First-principles data

DFT-HSE06 gives antimony incorporated on the tellurium sublattice in Ag1 Ba2 Cu1 F2 Te2 [P-4m2] (1-in-8 replacement) a calculated largest gap near EF of 1.992 eV and a calculated highest occupied to lowest unoccupied eigenvalue gap of 0.000 eV.
DFT-HSE06 predicts that a neutral potassium monovacancy in Au1 K1 O2 [Cmcm] (48-atom supercell) has a calculated largest gap near EF of 2.940 eV, a calculated highest occupied to lowest unoccupied eigenvalue gap of 0.000 eV, a total spin moment ms of the cell of 1 Bohr magnetons and a maximum local spin moment of 0.050 Bohr magnetons.
DFT-PBEsol gives H6 Pt1 Sr2 [Cmce] (remark: doubtful: it relaxed to a cell whose proportions differ from the given one's by over 8%) a calculated largest gap near EF of 0.858 eV and a calculated highest occupied to lowest unoccupied eigenvalue gap of 0.858 eV.
DFT-HSE06 gives indium incorporated on the germanium sublattice in As4 Ge2 Sn1 [P-42m] (1-in-8 replacement) a calculated largest gap near EF of 0.549 eV and a calculated highest occupied to lowest unoccupied eigenvalue gap of 0.000 eV.